First-principles data

At the rev-vdW-DF2 level, an adsorption layer of CH₃ on the (101̄1) facet of epsilon-phase TaN with nitrogen termination (1.12 nm² cell) (remark: at best metastable in rev-vdW-DF2; a forced packing, past saturation) shows a WF at 14.3 per nm² of 3.72 eV and a layer-averaged Bader charge of the adsorbates at a surface density of 14.3 nm⁻² of -0.21 e.
At the rev-vdW-DF2 level, SiIOCH₃(a) → SiOCH₃(a) + I(a) on the Si-terminated (101̄2) face of NbSi₂ (remark: not checked against measurements; the surface itself rearranges) shows a Δ_rE for separately adsorbed species of -0.85 eV.
According to r2SCAN + SOC, La3Ga4Cl (I4/mcm) (r2SCAN structure) has an average carrier speed at the Fermi level of 4.66 ×10⁵ m/s.
At the HSE06 on r2SCAN geometries level, an In atom (bonded to 6 O at 2.09 to 2.46 Å) in a-InGaO (In:Ga = 2:1) (defect-free, quenched sample 1) (remark: such values missed their lab check, which had only other elements; a learned potential made the glass) shows a ¹¹⁵In quadrupolar coupling constant C_Q of 292 MHz.